Calculated properties

crystal & case & functional & net spin on the atom (in its Voronoi cell) [electrons] \\
\hline
baddeleyite-type hafnia & C–S complex (C(O)–S(O)), charge +1, spin 1/2, on the O site with 3 Hf at a mean 2.08 Å and the O site with 3 Hf at a mean 2.08 Å, about C1 symmetry, nucleus: Hf with 6 O at 2.03 to 2.27 Å, 1 C at 2.25 Å and 1 S at 3.22 Å, 2.25 Å from the atom with the most spin & r²SCAN on HSE06 geometries & 0.011 \\